First-principles data

LAK on r2SCAN geometries gives an O atom (bonded to 2 In and 1 Zn; 3.91 Å from the defect) at an O vacancy (charge +2; the missing O was bonded to 2 In and 1 Ga; nearest metals In at 2.1 Å, In at 2.3 Å, Ga at 2.7 Å, Ga at 3.3 Å and Ga at 3.9 Å) in InGaZnO4 (amorphous, low density, 4.75 g/cm³) (remark: such values missed their lab check; a learned potential made the glass) a nuclear quadrupole coupling constant C_Q of ¹⁷O of 3.85 MHz.